Computed values

Within r²SCAN+rVV10, W3Mn [Fm-3m] is found to have a shear modulus of 116 GPa and a Young's modulus E of 303 GPa.
antifluorite K₂O [Fm3̄m] (temperature: 300) was studied in Boltzmann equation in the hybrid HSE06, where its mean phonon thermal conductivity at 300 K from Boltzmann transport with the HSE06 hybrid functional equals 3.70 W/mK, its lattice thermal conductivity along the least conductive direction at 300 K (BTE, HSE06) equals 3.70 W/mK, its κph anisotropy ratio (max/min, 300 K, HSE06-BTE) equals 1.00, its mean relative phonon linewidth at 300 K (BTE, HSE06) equals 7.80 % and its coherence (tunnelling) conductivity normalised to total κL at 300 K (HSE06 + BTE) equals 8.00 %.
Within DFT (r2SCAN), orthorhombic Sc₃Si₂Se [Pmmn] is found to have a shear modulus of 66 GPa and a Young's modulus E of 161 GPa.
the monoclinic Ag₄Li₂Te₃ (101) surface [P2₁/c] was studied in r²SCAN+D4 (remark: perhaps lowered by a distortion), where its surface energy per unit area equals 0.6 J/m².
Within DFT (r2SCAN), LiPd2 [R-3m] is found to have a ρ of 8.59 g cm⁻³, a formation energy ΔEcp relative to the most competing phases of 85 meV per atom, a cohesive energy Ec of 3.51 eV per atom and a D(EF) of 0.56 per eV per atom.
NiZrGe half-Heusler (carriers: holes) was studied in PBEsol, with HSE06's band energies, where its full-matrix-element hole mobility along the axis where it is largest equals 99 cm² V⁻¹ s⁻¹, its weighted hole mobility μ(m*_DOS/me)^(3/2) equals 290 cm² V⁻¹ s⁻¹, its hole transport relaxation time τh equals 48 fs, its abs(S) at nh = 10¹⁸ cm⁻³ (same model) equals 550 μV K⁻¹, its relative contribution of acoustic modes to the resistivity of holes, to the nearest 5% equals 30 % and its valence-band DOS mass m*_DOS based on HSE06 band energies equals 2.07 m_e.
Within DFT (r2SCAN), the orthorhombic Ge₁₃Se₃ (001) surface [Pmma] is found to have a surface energy per unit area of 0.3 J/m².
Within DFT (r2SCAN), monoclinic LiC₅ [C2/m] is found to have a shear modulus of 122 GPa and a Young's modulus E of 292 GPa.
Within a learned potential, on a structure that the potential relaxed and DFT didn't, rhombohedral Rh₃AgAs₂Se₆ [R3̄] is found to have a MLIP-relaxed volume (no DFT relaxation) of 18.45 A^3/atom, a ΔEf with both energy and relaxation from an ML potential instead of DFT of -0.449 eV per atom and an energy relative to competing phases from a machine-learning potential, on a geometry optimized with the potential but not with DFT of 68 meV per atom.
Within DFT (r2SCAN), tetragonal Fe₄GeSe₆ [P4̄m2] is found to have a maximum local moment m_max of 3.02 Bohr magnetons, a μ_0M_s of 0.00 T and a magnetic energy difference ΔE = E_other − EFM (lowest-energy other order) of -322 meV per magnetic atom.
monoclinic OsRu₃Ba₁₁KH₂₄O₃F [Pm] was studied in DFT (r2SCAN), where its volume equals 15 A^3/atom.
Within DFT (r2SCAN), LuAgMgTe3 [R3m] is found to have a formation energy of -1.0 eV per atom.
monoclinic Ga₂PbO₅ [C2/c] was studied in hybrid DFT (HSE06), where its volume equals 11 A^3/atom.
Within Boltzmann equation in r²SCAN, tetragonal In₂AgLiTe₄ [I4̄] (temperature: 300) is found to have a mean κ_lat at T = 300 K obtained by solving the phonon Boltzmann equation with r2SCAN force constants of 2.51 W/mK, a lowest directional κL at 300 K (r2SCAN, phonon BTE) of 2.50 W/mK, a lattice thermal conductivity anisotropy ratio κ_max/κ_min at 300 K (BTE, r2SCAN) of 1.02, a mean relative phonon linewidth at 300 K (r2SCAN) of 2.2 % and a proportion of κL due to wave-like phonon tunnelling at 300 K (Boltzmann equation, r2SCAN) of 2.03 %.
Within r²SCAN+rVV10, with independent particles, monoclinic In₄Hg₂P₅Se [Cm] is found to have an Im(ñ) of the film at 193 nm of 2.23, a film RI at 193 nm of 1.48 and a thickness needed to block 193 nm light to OD 3 of 49 nm.
Within r²SCAN+DMFT at 600 K with a fixed double counting, paramagnetic, with an assumed rate for phonons, rhombohedral Fe₁₀Ta₇HfSb₈ [R3m] (double counting: fixed, bands: r2scan, kelvin: 600) is found to have a DMFT-calculated specific electrical resistance at 600 K of 1955 μΩ·cm.